First-principles data

At the r2SCAN with HSE06 band edges level, Pdᵢ in trigonal LiNbO₃ (remark: a lower state may be missing; a further charge may be stable; the guest may have taken a host atom's site) shows a most positive thermodynamically stable charge state of 4 e and a q_min (lowest stable charge state) of 0.00 e. At the HSEsol level, Nb(Ga) in wurtzite GaN (P6₃mc) (ground-state configuration in each charge state) (remark: not checked against measurements) shows a lowest principal elastic dipole moment at charge 0 (positive sign: defect expands the lattice) of 4.3 eV, a median of the three elastic dipole tensor eigenvalues for the defect with charge 0 (positive when the crystal tends to expand) of 10.6 eV and a largest eigenvalue of the defect force-dipole tensor at charge 0 (positive when the defect expands the lattice) of 10.6 eV. According to HISS, an O vacancy near the interface of amorphous La2O3 on amorphous SiO2 (3.3 Å into the amorphous SiO2 from interface 1, at a site bonded to 2 Si) (remark: one site in one model; the same calculation in HSE06 missed its lab check) has an E_t − E_v (+2/0), a-La₂O₃ of 1.13 eV. At the r2SCAN+rVV10 level, the reaction Hf(OH)4* → Hf vacancy + Hf(OH)4(g) at a top Hf atom (originally bonded to 6 F; already out on the surface, 6.3 Å from its lattice site) on fluorinated m-HfO₂(1̄11), F areal density 18.3 × 10¹⁴ cm⁻² (1.31 nm² supercell with the surface rebuilt) (remark: not checked against measurements; a state is an ion pair, not a neutral adsorbed molecule; a state may be metastable; includes a rearrangement of the surface; the surface has many rebuilt forms, and lower ones may exist; the surface is metastable, as it has a lower form) shows an energy cost of releasing the etch product from the surface into the gas phase of 4.20 eV.